Simulation summary

Compound	Space group	System	Theory	Remark	Log10 of the vacancies per host atom needed to trap half of the H (100 °C)	Log10 of the vacancies per host atom needed to trap half of the H (400 °C)	Log10 of the vacancies per host atom needed to trap half of the H (800 °C)
tetragonal elemental tantalum	P4_2/mnm	H–vacancy complex, minimum-energy site among the crystallographically distinct Ta positions	RPBE on rescaled r2SCAN geometries	not checked against measurements	-4.3	-2.6	-1.8
hexagonal Ta5N6	P6_3/mcm	V_Ta–H complex, minimum-energy site among the crystallographically distinct Ta positions	PBEsol on rescaled r2SCAN geometries	not checked against measurements; the real crystal is probably full of vacancies, unlike this ideal one; a site further from the vacancy may bind it more	-8.5	-5.2	-3.7